## amorphous InGaZnO4 (cooled at 3 K/ps), In atom (bonded to 5 O; 3.87 Å from the defect) at interstitial H (charge +1; as a hydroxyl; nearest metals Zn at 2.3 Å, In at 2.7 Å, In at 2.7 Å, In at 2.8 Å and Zn at 3.0 Å)
r2SCAN meta-GGA results
remark: not checked against measurements; a learned potential made the glass; without the cell's charged background, about 0.2 eV higher per unit of positive charge; with the core hole its sign may differ
initial-state In 1s binding-energy shift (relative to its element's mean in the defect-free film): 0.27 eV
initial-state In 1s binding-energy shift (relative to the same atom without the defect): -0.01 eV

## α-cristobalite SiO2(101) with 4.9 single silanols per nm², etch step (*O)3Si(OH) + HCl(g) → (*O)3SiCl + H2O(g) (HCl replacing OH), 1.63 nm² cell
RPBE//r²SCAN+rVV10 results
remark: not checked against measurements
adsorption energy before reaction (negative if bound): -0.14 eV
reaction energy (from the separated reactants to the separated products): 0.17 eV
reaction energy (from the separated reactants to the separated products, at the best site found): 0.13 eV
reaction energy (from the separated reactants to the adsorbed products, before desorption): 0.10 eV
desorption energy of the gaseous product: 0.07 eV

## Mo((CH3)3CN)2(NH3) adsorbed on Mo/N-terminated β-Mo2N(001)
RPBE//rev-vdW-DF2 results
remark: the same calculation in rev-vdW-DF2 missed its lab check; the program warned about an electronic state
formation energy (against Mo(s), CH4(g), NH3(g) and H2(g)): 6.88 eV

## vitreous ZrO₂, one He atom, at rest in the lowest-energy site of one cell, centered 2.43 Å from the nearest atom of the pristine glass, shortest contact He–Zr 2.48 Å
r²SCAN+rVV10 results
remark: a learned potential made the glass
Bader charge of He: -0.03 e
largest displacement of an atom of the glass: 0.08 Å
strain energy of the glass: 0.01 eV

## the reaction CH2CHC(O)CHCCHC* → CHCHC(O)CHCCHC* + H* on Ru(0001)
harmonic transition-state theory on RPBE//rev-vdW-DF2 results
log10 of the forward rate constant in s⁻¹ (200 °C): 9.4
log10 of the forward rate constant in s⁻¹ (300 °C): 10.1
log10 of the forward rate constant in s⁻¹ (400 °C): 10.5
log10 of the backward rate constant in s⁻¹ (300 °C, per site at unit coverages): 7.5

## atomic H adsorbed on Al/Sc-terminated Al3Sc(111) precovered with 16.4 Al per nm², in-plane cell area 1.16 nm²
r²SCAN+rVV10//rev-vdW-DF2 results
remark: the same calculation in rev-vdW-DF2 missed its lab check on clean surfaces; the surface itself rearranges
formation energy (against H2(g)): -0.22 eV
change in adsorption energy from the clean surface (positive if weaker): 0.29 eV

## O + Nb system (two neutral atoms in free space), energy: CM frame, scattering: classical, potential: repulsive part, state: lowest found
scalar-relativistic CCSD(T) results
remark: not checked against measurements
momentum-transfer cross section (at 100 eV): 2.50 Å²
momentum-transfer cross section (at 300 eV): 1.58 Å²
momentum-transfer cross section (at 1000 eV): 0.793 Å²

## a-HfO₂ with a surface OH coverage of 6.7 per nm², reaction O-H* + Ru(EtCp)2 → O-Ru(EtCp)* + EtCpH (Ru(EtCp)2 = bis(ethylcyclopentadienyl)ruthenium) at a full inhibitor layer of 3-hexyne (bound by hexyne + H* → C6H11*; 2.5 per nm²), less one molecule per cell,, cell footprint 1.19 nm², gas pressure set to 10 Pa
transition-state theory on HSE06-D3(BJ)//r²SCAN+rVV10 results
remark: not checked against measurements; from a constrained structure, not a true saddle; one patch of a glass that a learned potential made; with estimated vibrations
log10 of the reaction probability per collision (250 °C): -21.9

## free-standing Al₂O₃(001) (θ parent phase, C2/m, thickness of 6 cation layers), indexed with a = 11.8 Å, b = 2.9 Å, c = 5.6 Å, (2×1) slab, each surface with 2 adsorbed H₂O per 34 Å²
one-shot HSE06 on r²SCAN+rVV10 orbitals and geometries results
remark: not checked against measurements; sensitive to the arrangement of H; the k-mesh can miss a band edge
ionisation energy (mean of both faces): 7.85 eV
electron affinity (mean of both faces): 1.19 eV
theoretical band gap (counting any surface states): 6.66 eV

## Al(CH₃)F₂(a) → AlF₂(a) + CH₃(a) on the molybdenum (321) surface
RPBE//rev-vdW-DF2 results
remark: this method puts whole depositions too far uphill
reaction energy (each species adsorbed separately): -0.54 eV

## In-doped wurtzite Al₀.₈₃Sc₀.₁₇N with In on 16.7% of cation sites, stress-free, Al₃₂Sc₈In₈N₄₈ SQS supercell, one configuration
r²SCAN+rVV10 results
remark: this method missed its lab check
electromechanical coupling kt²: 9.4 %

## gaseous SiMe3(dmp), name: (3-dimethylaminopropyl)trimethylsilane
binary-encounter-Bethe (BEB) theory on Hartree-Fock orbitals with an ωB97M-V threshold results
remark: not checked against measurements
peak total electron-impact ionization cross section: 27.4 Å²
electron energy at the peak of the ionization cross section: 74 eV

## CH₃CH₂C(O)CHCCHC* + O* → CH₃CH₂C(O)CHCCC* + OH* step on the (211) surface of Ir
harmonic transition-state theory on rev-vdW-DF2 results
remark: this method missed its lab check on barriers
log10 of the forward rate constant in s⁻¹ (200 °C, per site at unit coverages): -7.5
log10 of the forward rate constant in s⁻¹ (300 °C, per site at unit coverages): -3.7
log10 of the forward rate constant in s⁻¹ (400 °C, per site at unit coverages): -1.1
log10 of the backward rate constant in s⁻¹ (300 °C, per site at unit coverages): -0.6

## Mo5Si3 (I4/mcm), (110) surface, outer planes as cut: Mo2Si2/Mo2/Si/Mo2 at depths of 0.0/1.4/2.3/2.4 Å, axes: 9.7 × 9.7 × 4.9 Å
RPBE//rev-vdW-DF2 results
remark: not checked against measurements
work function: 4.46 eV

## non-crystalline In-Ga oxide of metal composition In:Ga = 3:1, O atom (bonded to 2 In and 1 Ga; to 3 In and 1 Ga without the defect; 1.79 Å from the defect) at an O vacancy (charge +2; the missing O was bonded to 3 In; nearest metals In at 2.3 Å, In at 2.5 Å, In at 2.6 Å, In at 2.6 Å and Ga at 3.5 Å)
HSE06 on r²SCAN geometries results
remark: such values missed their lab check; a learned potential made the glass
quadrupole coupling C_Q of ¹⁷O: 6.39 MHz

## 8-formula-unit anatase TiO₂ cell containing 1 substitutional Mg_Ti and 2 interstitial H_i, energetically most favorable arrangement found, stress-free cell (P1), referred to ideal anatase axes with a ≤ b, mechanically clamped single-domain response at 0 K
r²SCAN+rVV10 with PBEsol's Born charges and ε∞ results
remark: this method missed its lab check
mean static permittivity: 49.8
static permittivity along a: 61.7
static permittivity along b: 65.0
static permittivity along c: 22.8